DFT results

HSE06 gives V_Hf in HZO [Pc, No. 7] (polar orthorhombic phase, Hf and Zr in alternate (001) planes, charge -1, spin 1/2, about C1 symmetry, nucleus: Zr with 7 O at 1.98 to 2.29 Å, 4.63 Å from the atom with the most spin) (remark: the state is in doubt; the isotropic part lacks core polarization) an axial ⁹¹Zr hyperfine coupling b (A∥ = a + 2b) of -0.64 MHz.